First-principles data

Hg4Se3Te (R3m)
functional: PBEsol
energy of formation: -0.18 eV/atom

GaH3 (Immm)
functional: RPA@r²SCAN
energy of formation: 0.37 eV/atom

Rb2TeBr4 (I4/mmm)
functional: PBEsol
energy of formation: -1.27 eV/atom

HfZrTa2Se8 (C2/m)
functional: MS0
remark: doubtful: it includes the strain energy of another functional's geometry
energy of formation: -1.02 eV/atom

TiTa2B4 (Immm)
functional: r2SCAN
energy of formation: -0.97 eV/atom

WMoSi2 (P2_1/m)
functional: r²SCAN+SOC
energy of formation: -0.19 eV/atom

AuCuInGaTe4 (I-4)
functional: PET-OMAD-S (machine-learned potential)
energy of formation: -0.18 eV/atom

SbAlF6 (R-3)
functional: RPA@r²SCAN
energy of formation: -2.99 eV/atom

Sr2Ca2Ru4Si3Ge (I4mm)
functional: vdW-DF3-opt2
energy of formation: -0.59 eV/atom

Cs2LiRhF6 (P-3m1)
functional: HSE06
remark: doubtful: it includes the strain energy of another functional's geometry
energy of formation: -2.59 eV/atom

TiSnTe4 (P3m1)
functional: vdW-DF3-opt1
energy of formation: -0.36 eV/atom

TiPtNiZn (I-4m2)
functional: LDA
energy of formation: -0.66 eV/atom

YTiMoIr2 (I-4m2)
functional: PET-OMat-S (machine-learned potential)
energy of formation: -0.59 eV/atom

Ta4MoW (Cmmm)
functional: PET-OMat-S (machine-learned potential)
energy of formation: -0.05 eV/atom

SrAu2Sn2 (I4/mmm)
functional: PBEsol
energy of formation: -0.55 eV/atom

La4RuIrAg2 (Pm)
functional: HSE06
energy of formation: -0.47 eV/atom

Re9CN2 (P-62m)
functional: HSE06
energy of formation: -0.10 eV/atom

CaTi2O5 (C2)
functional: r2SCAN
energy of formation: -3.37 eV/atom

Ba3SrTa2O9 (P6_3/m)
functional: PBEsol
energy of formation: -3.08 eV/atom

CdSc2O4 (P-42m)
functional: LDA
energy of formation: -2.82 eV/atom

Cs2CaMgF6 (Fm-3m)
functional: r²SCAN+D3(BJ)
energy of formation: -3.66 eV/atom

Pt3S4Te2 (C2/m)
functional: r²SCAN+rVV10
remark: doubtful: it includes the strain energy of another functional's geometry
energy of formation: -0.44 eV/atom

SrGeO2 (Pmmn)
functional: r2SCAN
energy of formation: -2.25 eV/atom

GeSi2 (I4_1/amd)
functional: SCAN
energy of formation: 0.01 eV/atom